First-principles data

Formula & Space group & Case & Method & Remark & Surface energy [J/m2] \\
\hline
Cs2NaTiCl6 & Fm-3m & (110) surface, 7.3 Å film & PBEsol & - & 0.2 \\
CsNa2Bi & P-3m1 & (10-10) surface, 9.7 Å film & PBEsol & - & 0.3 \\
(010)-oriented YAsS surface & #62 & 3.8 Å thick film & r2SCAN & - & 0.6 \\
(010)-oriented SrSbO$_2$Cl surface & #11 & 8.3 Å thick film & HSEsol & doubtful: it includes the strain energy of another functional's geometry & 0.4 \\
AuZnGe & F-43m & (110) surface, 8.6 Å film & optB88-vdW & doubtful: it includes the strain energy of another functional's geometry & 1.0 \\
(110)-oriented PtNi$_5$ surface & #123 & 7.3 Å thick film & MACE-MPA-0 (machine-learned potential) & - & 2.5 \\
Mg5In6Al & Immm & (001) surface, 6.8 Å film & PBEsol & - & 0.7 \\
TiCoAl2 & R-3m & (11-20) surface, 5.5 Å film & EAM (force field) & - & 1.3 \\